compound; space group; system; measured; method; remark; surface energy [J/m2]
trigonal VBGe2; P3m1; (11-20) face, 7.2 Å film; -; PBEsol; -; 0.32
tetragonal SrSnP; P4/nmm; (100) face, 8.6 Å film; -; revPBE; doubtful: it includes the strain energy of another functional's geometry; 0.65
gamma titanium monoaluminide; -; (101) face, 11.5 Å film; -; PET-MAD-S 1.6 (machine-learned potential); -; 1.87
T′-neodymium copper oxide; -; (100) face, 3.9 Å film; -; MACE-MPA-0 (machine-learned potential); -; 0.94
tetragonal CuSnP2; I-42d; (110) face, 7.9 Å film; -; PET-OMAD-S (machine-learned potential); -; 0.80
B20 cobalt monosilicide; P213; (001) face, 8.8 Å film; -; optB86b-vdW; doubtful: it includes the strain energy of another functional's geometry; 2.26
Ta2V3CN4; I4/mmm; (110) surface, 8.4 Å film; -; PET-MAD-S 1.6 (machine-learned potential); -; 1.03
CdZnSSe; R3m; (11-20) surface, 8.1 Å film; -; PBE+D3(BJ); -; 0.53
HfTiN2; P4/mmm; (110) surface, 4.4 Å film; -; PBEsol; -; 1.63
MgSiO3; C2/m; (001) surface, 5.6 Å film; -; MACE-MPA-0 (machine-learned potential); -; 1.14
cubic Li2PdIn; F-43m; (110) face, 4.5 Å film; -; PW91; doubtful: it includes the strain energy of another functional's geometry; 0.72
monoclinic Ru2GaP; P21; (100) face, 14.3 Å film; -; PBEsol; doubtful: it includes the strain energy of another functional's geometry; 2.35
rhombohedral HfTaC2; R-3m; (11-20) face, 6.4 Å film; -; r²SCAN; -; 3.66
D019 MoCo3; -; (0001) face, 4.1 Å film; -; r²SCAN; doubtful: it includes the strain energy of another functional's geometry; 2.58
tetragonal WMnAs; P4/nmm; (100) face, 3.8 Å film; -; MACE-MPA-0 (machine-learned potential); -; 1.20
rhombohedral HfSiC2; R3m; (11-20) face, 5.0 Å film; -; PET-OMAD-S (machine-learned potential); -; 1.74
CuZr2; I4/mmm; (110) surface, 4.5 Å film; -; MACE-MPA-0 (machine-learned potential); -; 1.51
monoclinic LuTaO4 (lutetium orthotantalate); Pc; (010) face, 10.1 Å film; -; PET-MAD-S 1.6 (machine-learned potential); -; 1.02
AlCu; P4/mmm; (110) surface, 11.8 Å film; -; EAM (force field); -; 1.43
beta-cobalt metal; -; (001) face, 19.1 Å film; Co (Fm-3m): mean surface energy 2.282 J/m² (high temperature, near melting point); RPBE; doubtful: it includes the strain energy of another functional's geometry; 2.99
rutile vanadium(IV) oxide; P42/mnm; (100) face, 11.4 Å film; -; PBEsol; doubtful; 0.68
LaNiSi; I41md; (100) surface, 8.4 Å film; -; PBE; -; 1.26
tetragonal GaSb (gallium(III) antimonide); I-4m2; (100) face, 5.4 Å film; -; PBEsol; doubtful; 0.29
tetragonal V2CB; P4/mmm; (110) face, 4.2 Å film; -; PBE; -; 1.70
tetragonal NaBi; P4/mmm; (110) face, 7.3 Å film; -; PET-OMAD-S (machine-learned potential); -; 0.43
orthorhombic TiNbO4; Imm2; (100) face, 5.9 Å film; -; r²SCAN; doubtful: it includes the strain energy of another functional's geometry; 0.45
orthorhombic Ga2AlPAs2; Imm2; (010) face, 6.0 Å film; -; SCAN; doubtful: it includes the strain energy of another functional's geometry; 0.87
orthorhombic PtSn4; Ccce; (001) face, 13.1 Å film; -; PET-MAD-S 1.6 (machine-learned potential); -; 0.60
monoclinic VW2Si6; C2/m; (010) face, 4.5 Å film; -; MACE-MPA-0 (machine-learned potential); -; 1.82
trigonal TiSi3C4; P3m1; (11-20) face, 7.8 Å film; -; PBEsol; -; 2.46
pyrite-type palladium diselenide; -; (001) face, 6.2 Å film; -; PET-OMAD-S (machine-learned potential); -; 0.30
hcp Tc; P63/mmc; (0001) surface, 4.4 Å film; -; PW91; doubtful: it includes the strain energy of another functional's geometry; 2.22